When Au1 La1 Si1 (No. 187) is calculated with PET-OMat-S (machine-learned potential), the frequency of the lowest Γ-point optical mode (negative values denote imaginary frequencies) is 75.12 cm⁻¹.
We ran DFT-PBEsol on Ru4 Ta5 W1 (No. 123) and found that its frequency of the lowest Γ-point optical mode (negative values denote imaginary frequencies) is 48.30 cm⁻¹.
We ran DFT-PBEsol on F3 K1 Li2 (No. 139) and found that its frequency of the lowest Γ-point optical mode (negative values denote imaginary frequencies) is 87.50 cm⁻¹.
When Mo1 Pt1 Ti3 (No. 63) is calculated with DFT-PBEsol, the frequency of the lowest Γ-point optical mode (negative values denote imaginary frequencies) is 103.5 cm⁻¹.
When Ag2Cu3 (R-3m) is calculated with EAM (force field), the frequency of the lowest Γ-point optical mode (negative values denote imaginary frequencies) is 51.87 cm⁻¹.
When Co3 Pt1 (No. 139) is calculated with MEAM (force field), the frequency of the lowest Γ-point optical mode (negative values denote imaginary frequencies) is 103.6 cm⁻¹.
When V3W3Mo2 (Immm) is calculated with PET-OMat-S (machine-learned potential), the frequency of the lowest Γ-point optical mode (negative values denote imaginary frequencies) is 95.63 cm⁻¹.
When Bi4 Hf5 (No. 87) is calculated with PET-OMat-S (machine-learned potential), the frequency of the lowest Γ-point optical mode (negative values denote imaginary frequencies) is 36.87 cm⁻¹.
When Ca3 Pd2 (No. 127) is calculated with DFT-PBEsol, the frequency of the lowest Γ-point optical mode (negative values denote imaginary frequencies) is 68.98 cm⁻¹.
When Au13Cu2 (P-1) is calculated with EAM (force field), the frequency of the lowest Γ-point optical mode (negative values denote imaginary frequencies) is 31.53 cm⁻¹.
We ran MACE-MPA-0 (machine-learned potential) on Ti2TaNi (P4/mmm) (remark: doubtful: it relaxed to a cell whose proportions differ from the given one's by over 8%) and found that its frequency of the lowest Γ-point optical mode (negative values denote imaginary frequencies) is 124.3 cm⁻¹.
When Ge2 La1 Ni2 Zr1 (No. 164) is calculated with DFT-PBEsol, the frequency of the lowest Γ-point optical mode (negative values denote imaginary frequencies) is 54.04 cm⁻¹.
When HfZrCSb (P-3m1) is calculated with DFT-PBEsol, the frequency of the lowest Γ-point optical mode (negative values denote imaginary frequencies) is 69.20 cm⁻¹.
When V3W6Cr2 (C2/m) is calculated with DFT-PBEsol, the frequency of the lowest Γ-point optical mode (negative values denote imaginary frequencies) is 62.78 cm⁻¹.
We ran EAM (force field) on Al3 Fe8 (No. 166) and found that its frequency of the lowest Γ-point optical mode (negative values denote imaginary frequencies) is 105.9 cm⁻¹.
When Hf1 P1 V2 (No. 63) is calculated with DFT-PBEsol, the frequency of the lowest Γ-point optical mode (negative values denote imaginary frequencies) is 106.7 cm⁻¹.
We ran PET-MAD-S 1.6 (machine-learned potential) on Si2 V3 (No. 127) and found that its frequency of the lowest Γ-point optical mode (negative values denote imaginary frequencies) is 137.0 cm⁻¹.
We ran DFT-PBEsol on F2 O1 Sb2 Sr2 Zr2 (No. 139) and found that its frequency of the lowest Γ-point optical mode (negative values denote imaginary frequencies) is 66.01 cm⁻¹.
When Ga2 O7 Si2 (No. 14) is calculated with SevenNet-l3i5 (machine-learned potential), the frequency of the lowest Γ-point optical mode (negative values denote imaginary frequencies) is 95.90 cm⁻¹.
When CaCu2As2 (P-3m1) is calculated with DFT-PBEsol, the frequency of the lowest Γ-point optical mode (negative values denote imaginary frequencies) is 58.03 cm⁻¹.
When LaRu2B2 (Fddd) is calculated with DFT-PBEsol, the frequency of the lowest Γ-point optical mode (negative values denote imaginary frequencies) is 78.43 cm⁻¹.
When As1 Mo1 P1 (No. 12) is calculated with PET-OMat-S (machine-learned potential), the frequency of the lowest Γ-point optical mode (negative values denote imaginary frequencies) is 138.0 cm⁻¹.
We ran DFT-PBEsol on In3AlO6 (P-6m2) and found that its frequency of the lowest Γ-point optical mode (negative values denote imaginary frequencies) is 77.21 cm⁻¹.
When Ag2 Cu2 O6 Te1 (No. 12) is calculated with DFT-PBEsol (remark: not the ground state), the frequency of the lowest Γ-point optical mode (negative values denote imaginary frequencies) is 51.81 cm⁻¹.